Calculated properties

[r²SCAN+D3(BJ)] Bi5SbSe2Te7 (P3m1), -0.5% biaxial strain in the (0001) plane: strain normal to the (0001) plane = 0.565 %
[r2SCAN] ordered Cs₀.₅Li₁.₅S (P-3m1, no. 164), +2% biaxial strain in the (0001) plane: lattice constant a = 6.058 Å, lattice constant c = 6.081 Å, density = 1.872 g/cm³, mean distance to the nearest neighbour = 2.501 Å, shortest distance from S to its first shell of neighbours = 2.227 Å, longest distance from S to its first shell of neighbours = 2.227 Å
[revPBE] ordered Ba₀.₅Ca₀.₅TiO₃ (I-42m, no. 121): theoretical band gap = 2.11 eV
[GFN1-xTB (tight binding)] ordered Sn₀.₂₅Si₀.₇₅ (Pmma, no. 51): volume = 24.3 Å³ per atom
[PBE] CsHg₄As₃ (P4/mmm, no. 123): density of states within about 0.2 eV of the Fermi level = 0.365 states/eV per atom
[GW (G0W0@PBE)] cubic Rb₂SnBr₆: theoretical band gap = 3.06 eV
[PBE] ZrSnSe₄, atomically thin sheet, on the lattice of ZrSnS4: mean distance to the nearest neighbour = 2.693 Å, height between the outermost atoms = 3.318 Å, mean distance from the Se site to its 3 nearest neighbours = 2.708 Å
[GW (G0W0@LDA)] ordered Ge₀.₅Si₀.₅O₂ (Cmmm, no. 65), +1.6% biaxial strain in the (001) plane: theoretical band gap = 5.23 eV